Calculated properties

Calculations on orthorhombic Sc3Zr (Imm2, No. 44) with r2SCAN yield a Sc–Sc nearest-neighbor distance of 3.19 Å and a minimum scandium–zirconium bond distance d_min of 3.20 Å.
Calculations on InV(PO4)2 (C2/m) with r2SCAN+U yield an E_hull of 0.0 meV per atom and a calculated density of 4.30 g/cm³.
With r2SCAN, we obtain for hexagonal CaAl2 (P63/mmc, No. 194) a perceptual lightness L* of 82, a CIELAB a* (+ red, − green) of 3, a b* value of 3 and a chroma (C*ab) of 4.
With r2SCAN+rVV10 shifted to the HSE06 gap, we obtain for monoclinic Li(H2Se)(SeH) (C2/m, No. 12) a zero-frequency electronic refractive index of 1.86, an electronic contribution to the dielectric constant of 3.45, an index of refraction at 589 nm of 1.92, a zero-frequency electronic birefringence Δn(0) of 0.207, a double refraction for 589 nm light of 0.247 and an Abbe number Vd of 19.
Calculations on orthorhombic NdNiAl4 (Cmcm, No. 63) with r2SCAN yield an unscreened Drude plasma frequency ħω_p of 4.15 eV, an unscreened plasma energy (minimum over polarisation directions) of 3.14 eV, an energy of the lowest-lying plasmon of 15.24 eV, a solar energy absorption of an opaque layer of 40 %, a luminous transmittance T_lum for a 10 nm thin film of 19 % and a width of the hyperbolic region of 0.00 eV.
With r2SCAN, we obtain for tetragonal Hf2Ag3 (P4/nmm, No. 129) an E_f of -0.04 eV atom⁻¹.
With r2SCAN+U, we obtain for NiAsO4·H2O (C2/c) a splitting between the top valence band and the next same-spin band of 0.22 eV.
With r2SCAN, we obtain for AgAlMo2O8 (C2/c) an atomic volume of 14.1 Å^3/atom.
Calculations on orthorhombic Sr2PtGe3 (Fmmm, No. 69) with r2SCAN yield a worst-axis resistivity scaling figure of merit ρ0 × λ of 61.7 ×10⁻¹⁶ Ω m².
With r2SCAN, we obtain for tetragonal SrCa2MgNi (P4/mmm, No. 123) an unscreened Drude plasma frequency ħω_p of 3.31 eV, an unscreened plasma energy (minimum over polarisation directions) of 3.21 eV, an energy of the lowest-lying plasmon of 9.54 eV, a plasmonic figure of merit −ε′/ε″ at 633 nm of 0.57, a solar energy absorption of an opaque layer of 40 % and a luminous transmittance T_lum for a 10 nm thin film of 42 %.
With r2SCAN, we obtain for orthorhombic VMnP2 (Pmc21, No. 26) an atomic volume of 13.9 Å^3/atom.
With r2SCAN+rVV10, we obtain for tetragonal NaLiGa2Cl8 (I-4m2, No. 119) an E_hull of 60 meV per atom, a crystal binding energy relative to isolated atoms of 3.23 eV atom⁻¹ and a calculated density of 2.48 g/cm³.
Calculations on monoclinic Ge(TeO3)2 (P21/c, No. 14) with r2SCAN yield a single-crystal elastic constant C11 of 137 GPa, a single-crystal elastic constant C12 of 23.4 GPa, a single-crystal elastic constant C13 of 17.8 GPa, a single-crystal elastic constant C22 of 43.6 GPa, a single-crystal elastic constant C23 of 30.1 GPa and a single-crystal elastic constant C33 of 52.5 GPa.
Calculations on hexagonal Zr4AuSnC2 (P-6m2, No. 187) with r2SCAN yield an avg. Bader vol. (Zr) of 13.8 Å^3, an avg. Bader vol. (Au) of 26.8 Å^3, an avg. Bader vol. (Sn) of 28.7 Å^3 and an avg. Bader vol. (C) of 14.9 Å^3.
Calculations on orthorhombic CoIn2IO8 (Cmmm, No. 65) with HSE06 yield a calculated Eg^dir of 2.87 eV and a calculated band gap with SOC of 2.75 eV.
With r2SCAN + spin-orbit coupling, we obtain for 3R-silver ferrite a MAE density of 0.40 MJ/m³ and a MAE of 0.12 meV per magnetic atom.